First-principles data

amorphous InGaZnO₄ quenched at 3 K/ps, O atom (neighbours Ga at 1.80 Å (which has 4 O), In at 2.08 Å (6 O), In at 2.31 Å (5 O)), sample 1, generated by quenching, no defect introduced, smeared by 1 eV, energy axis anchored to the peak position measured for ZnO; r2SCAN with a full core hole (remark: such values missed their lab check; a learned potential made the glass); X-ray absorption onset E_onset at the O K edge (0.25 Mb criterion) 531.69 eV; centre of gravity of the oxygen K-edge X-ray absorption spectrum over 528–548 eV 538.36 eV; position of the 1st of 2 absorption peaks at the O K edge 533.1 eV; O K-edge XAS peak position (peak 2 of 2) 537.7 eV
amorphous In-Ga-Zn oxide (In:Ga:Zn = 2:1:2), O atom (neighbours Ga at 1.90 Å (which has 4 O), Zn at 1.97 Å (4 O), Zn at 2.00 Å (4 O), Zn at 2.13 Å (5 O)), defect-free, quenched sample 3, 1 eV broadening, energy scale calibrated to ZnO's measured peak; r2SCAN with a full core hole (remark: such values missed their lab check; a learned potential made the glass); X-ray absorption onset E_onset at the O K edge (0.25 Mb criterion) 532.58 eV; centre of gravity of the oxygen K-edge X-ray absorption spectrum over 528–548 eV 538.55 eV; position of the 1st of 2 absorption peaks at the O K edge 534.8 eV; O K-edge XAS peak position (peak 2 of 2) 537.9 eV
a-In–Ga–Zn–O with cation ratio In:Ga:Zn = 1:2:1, O atom (of a hydroxyl; neighbours Zn at 2.02 Å (which has 5 O), Zn at 2.19 Å (4 O), In at 2.21 Å (5 O); H at 0.978 Å; 0.98 Å from the defect) at interstitial H (charge +1; as a hydroxyl; nearest metals Zn at 2.3 Å, Ga at 2.5 Å, In at 2.7 Å, Zn at 2.8 Å and Ga at 3.0 Å), broadening of 1 eV, energy axis shifted so the ZnO peak matches experiment; r2SCAN with half a core hole (remark: such values missed their lab check; a learned potential made the glass; includes a lasting rearrangement of the glass); X-ray absorption onset E_onset at the O K edge (0.25 Mb criterion) 533.62 eV; centre of gravity of the oxygen K-edge X-ray absorption spectrum over 528–548 eV 540.13 eV; position of the 1st of 2 absorption peaks at the O K edge 539.5 eV; O K-edge XAS peak position (peak 2 of 2) 546.2 eV
amorphous oxide of In and Zn in the atomic ratio 1:3, O atom (neighbours Zn at 1.98 Å (which has 4 O), In at 2.06 Å (5 O), Zn at 2.07 Å (4 O), In at 2.17 Å (5 O); 3.47 Å from the defect) at an O vacancy (charge +2; the missing O was bonded to 1 In and 3 Zn; nearest metals Zn at 1.7 Å, In at 2.0 Å, Zn at 2.6 Å, Zn at 3.1 Å and Zn at 3.2 Å), broadening of 1 eV, energy axis shifted so the ZnO peak matches experiment; r2SCAN with a full core hole (remark: such values missed their lab check; a learned potential made the glass); X-ray absorption onset E_onset at the O K edge (0.25 Mb criterion) 531.39 eV; centre of gravity of the oxygen K-edge X-ray absorption spectrum over 528–548 eV 538.80 eV; position of the 1st of 4 absorption peaks at the O K edge 534.6 eV; O K-edge XAS peak position (peak 2 of 4) 537.3 eV; O K-edge absorption peak energy (3rd of 4 peaks) 542.8 eV; energy of the 4th of 4 peaks in the oxygen K-edge X-ray absorption spectrum 545.4 eV
a-In–Ga–Zn–O with cation ratio In:Ga:Zn = 4:1:1, O atom (neighbours Ga at 1.81 Å (which has 4 O), In at 2.18 Å (6 O), In at 2.20 Å (5 O); 2.52 Å from the defect) at an O vacancy (charge +2; the missing O was bonded to 3 In and 1 Ga; nearest metals In at 2.2 Å, Ga at 2.2 Å, In at 2.4 Å, In at 2.7 Å and Zn at 3.0 Å), broadening of 1 eV, energy axis shifted so the ZnO peak matches experiment; r2SCAN with half a core hole (remark: such values missed their lab check; a learned potential made the glass; includes a lasting rearrangement of the glass); X-ray absorption onset E_onset at the O K edge (0.25 Mb criterion) 531.31 eV; centre of gravity of the oxygen K-edge X-ray absorption spectrum over 528–548 eV 538.45 eV; position of the 1st of 3 absorption peaks at the O K edge 534.2 eV; O K-edge XAS peak position (peak 2 of 3) 538.9 eV; O K-edge absorption peak energy (3rd of 3 peaks) 546.0 eV
a-In–Ga–Zn–O with cation ratio In:Ga:Zn = 1:1:4, O atom (neighbours Zn at 1.96 Å (which has 4 O), In at 2.06 Å (5 O), Zn at 2.07 Å (5 O), Zn at 2.24 Å (5 O)), sample 3, generated by quenching, no defect introduced, smeared by 1 eV, energy axis anchored to the peak position measured for ZnO; r2SCAN with half a core hole (remark: such values missed their lab check; a learned potential made the glass); X-ray absorption onset E_onset at the O K edge (0.25 Mb criterion) 531.22 eV; centre of gravity of the oxygen K-edge X-ray absorption spectrum over 528–548 eV 538.43 eV; position of the 1st of 3 absorption peaks at the O K edge 533.8 eV; O K-edge XAS peak position (peak 2 of 3) 535.5 eV; O K-edge absorption peak energy (3rd of 3 peaks) 539.8 eV
amorphous In-Ga-Zn oxide (In:Ga:Zn = 1:3:6), O atom (of a hydroxyl; neighbours Ga at 1.89 Å (which has 4 O), Zn at 2.06 Å (4 O); H at 0.965 Å; 0.97 Å from the defect) at interstitial H (charge +1; as a hydroxyl; nearest metals Ga at 2.4 Å, Zn at 2.6 Å, Zn at 2.7 Å, Zn at 2.8 Å and Ga at 3.2 Å), 1 eV broadening, energy scale calibrated to ZnO's measured peak; LAK with a full core hole on r2SCAN geometries (remark: such values missed their lab check; a learned potential made the glass); X-ray absorption onset E_onset at the O K edge (0.25 Mb criterion) 532.77 eV; centre of gravity of the oxygen K-edge X-ray absorption spectrum over 528–548 eV 539.31 eV; position of the 1st of 4 absorption peaks at the O K edge 536.5 eV; O K-edge XAS peak position (peak 2 of 4) 538.3 eV; O K-edge absorption peak energy (3rd of 4 peaks) 541.9 eV; energy of the 4th of 4 peaks in the oxygen K-edge X-ray absorption spectrum 546.2 eV
amorphous oxide of In and Zn in the atomic ratio 1:1, mean spectrum of 8 random O atoms, sample 2, generated by quenching, no defect introduced, smeared by 1 eV, energy axis anchored to the peak position measured for ZnO; r2SCAN with a full core hole (remark: such values missed their lab check; a learned potential made the glass); X-ray absorption onset E_onset at the O K edge (0.25 Mb criterion) 531.26 eV; centre of gravity of the oxygen K-edge X-ray absorption spectrum over 528–548 eV 538.14 eV; position of the 1st of 2 absorption peaks at the O K edge 533.3 eV; O K-edge XAS peak position (peak 2 of 2) 537.3 eV
a-In–Ga–Zn–O with cation ratio In:Ga:Zn = 2:1:1, O atom (neighbours Zn at 1.96 Å (which has 4 O), In at 2.09 Å (6 O), In at 2.10 Å (6 O)), sample 2, generated by quenching, no defect introduced, smeared by 1 eV, energy axis anchored to the peak position measured for ZnO; r2SCAN with half a core hole (remark: such values missed their lab check; a learned potential made the glass); X-ray absorption onset E_onset at the O K edge (0.25 Mb criterion) 531.26 eV; centre of gravity of the oxygen K-edge X-ray absorption spectrum over 528–548 eV 538.38 eV; position of the 1st of 3 absorption peaks at the O K edge 533.5 eV; O K-edge XAS peak position (peak 2 of 3) 537.6 eV; O K-edge absorption peak energy (3rd of 3 peaks) 547.1 eV
amorphous oxide of In and Ga in the atomic ratio 3:1, mean spectrum of 8 random O atoms, sample 1, generated by quenching, no defect introduced, smeared by 1 eV, energy axis anchored to the peak position measured for ZnO; r2SCAN with half a core hole (remark: such values missed their lab check; a learned potential made the glass); X-ray absorption onset E_onset at the O K edge (0.25 Mb criterion) 531.84 eV; centre of gravity of the oxygen K-edge X-ray absorption spectrum over 528–548 eV 538.64 eV; position of the 1st of 2 absorption peaks at the O K edge 533.8 eV; O K-edge XAS peak position (peak 2 of 2) 538.5 eV
a-In–Ga–Zn–O with cation ratio In:Ga:Zn = 1:1:2, O atom (neighbours Zn at 1.99 Å (which has 4 O), In at 2.07 Å (5 O), In at 2.13 Å (6 O), Ga at 2.25 Å (5 O)), sample 3, generated by quenching, no defect introduced, smeared by 1 eV, energy axis anchored to the peak position measured for ZnO; r2SCAN with half a core hole (remark: such values missed their lab check; a learned potential made the glass); X-ray absorption onset E_onset at the O K edge (0.25 Mb criterion) 531.70 eV; centre of gravity of the oxygen K-edge X-ray absorption spectrum over 528–548 eV 538.68 eV; position of the 1st of 2 absorption peaks at the O K edge 533.7 eV; O K-edge XAS peak position (peak 2 of 2) 539.8 eV
amorphous In-Ga-Zn oxide (In:Ga:Zn = 5:1:6), O atom (neighbours In at 2.02 Å (which has 5 O), In at 2.19 Å (6 O), In at 2.20 Å (7 O); 2.93 Å from the defect) at an O vacancy (charge +2; the missing O was bonded to 1 In and 3 Zn; nearest metals Zn at 1.8 Å, Zn at 2.4 Å, Zn at 2.5 Å, Zn at 2.9 Å and In at 3.2 Å), 1 eV broadening, energy scale calibrated to ZnO's measured peak; r2SCAN with half a core hole (remark: such values missed their lab check; a learned potential made the glass); X-ray absorption onset E_onset at the O K edge (0.25 Mb criterion) 530.13 eV; centre of gravity of the oxygen K-edge X-ray absorption spectrum over 528–548 eV 538.36 eV; position of the 1st of 3 absorption peaks at the O K edge 532.9 eV; O K-edge XAS peak position (peak 2 of 3) 537.9 eV; O K-edge absorption peak energy (3rd of 3 peaks) 544.8 eV
a-In–Ga–Zn–O with cation ratio In:Ga:Zn = 1:3:2, O atom (neighbours Ga at 1.87 Å (which has 5 O), Ga at 1.90 Å (4 O), Zn at 1.98 Å (4 O); 3.96 Å from the defect) at an O vacancy (charge +2; the missing O was bonded to 1 In, 1 Ga and 1 Zn; nearest metals In at 2.2 Å, Ga at 2.5 Å, Zn at 2.7 Å, Zn at 3.0 Å and Ga at 3.8 Å), broadening of 1 eV, energy axis shifted so the ZnO peak matches experiment; r2SCAN with a full core hole (remark: such values missed their lab check; a learned potential made the glass; includes a lasting rearrangement of the glass); X-ray absorption onset E_onset at the O K edge (0.25 Mb criterion) 532.41 eV; centre of gravity of the oxygen K-edge X-ray absorption spectrum over 528–548 eV 538.84 eV; position of the 1st of 2 absorption peaks at the O K edge 534.4 eV; O K-edge XAS peak position (peak 2 of 2) 541.7 eV
a-In–Ga–Zn–O with cation ratio In:Ga:Zn = 5:1:3, O atom (neighbours Ga at 1.87 Å (which has 4 O), Zn at 2.00 Å (4 O), In at 2.15 Å (5 O), In at 2.43 Å (6 O)), sample 2, generated by quenching, no defect introduced, smeared by 1 eV, energy axis anchored to the peak position measured for ZnO; r2SCAN with half a core hole (remark: such values missed their lab check; a learned potential made the glass); X-ray absorption onset E_onset at the O K edge (0.25 Mb criterion) 532.53 eV; centre of gravity of the oxygen K-edge X-ray absorption spectrum over 528–548 eV 538.50 eV; position of the 1st of 3 absorption peaks at the O K edge 534.6 eV; O K-edge XAS peak position (peak 2 of 3) 536.6 eV; O K-edge absorption peak energy (3rd of 3 peaks) 539.4 eV
a-In–Ga–Zn–O with cation ratio In:Ga:Zn = 3:1:1, O atom (neighbours Ga at 1.82 Å (which has 5 O), Zn at 1.93 Å (4 O), In at 2.11 Å (5 O); 2.78 Å from the defect) at an O vacancy (charge +2; the missing O was bonded to 2 In and 1 Zn; nearest metals In at 2.6 Å, In at 2.6 Å, Zn at 2.9 Å, Ga at 3.1 Å and In at 3.5 Å), broadening of 1 eV, energy axis shifted so the ZnO peak matches experiment; LAK with a full core hole on r2SCAN geometries (remark: such values missed their lab check; a learned potential made the glass; includes a lasting rearrangement of the glass); X-ray absorption onset E_onset at the O K edge (0.25 Mb criterion) 531.39 eV; centre of gravity of the oxygen K-edge X-ray absorption spectrum over 528–548 eV 538.79 eV; position of the 1st of 3 absorption peaks at the O K edge 534.2 eV; O K-edge XAS peak position (peak 2 of 3) 537.0 eV; O K-edge absorption peak energy (3rd of 3 peaks) 543.8 eV
amorphous In-Ga-Zn oxide (In:Ga:Zn = 3:1:2), O atom (neighbours Ga at 1.86 Å (which has 5 O), Zn at 1.98 Å (4 O), Zn at 2.16 Å (5 O), In at 2.21 Å (5 O)), defect-free, quenched sample 2, 1 eV broadening, energy scale calibrated to ZnO's measured peak; r2SCAN with a full core hole (remark: such values missed their lab check; a learned potential made the glass); X-ray absorption onset E_onset at the O K edge (0.25 Mb criterion) 532.07 eV; centre of gravity of the oxygen K-edge X-ray absorption spectrum over 528–548 eV 538.59 eV; position of the 1st of 4 absorption peaks at the O K edge 534.7 eV; O K-edge XAS peak position (peak 2 of 4) 537.6 eV; O K-edge absorption peak energy (3rd of 4 peaks) 540.3 eV; energy of the 4th of 4 peaks in the oxygen K-edge X-ray absorption spectrum 545.3 eV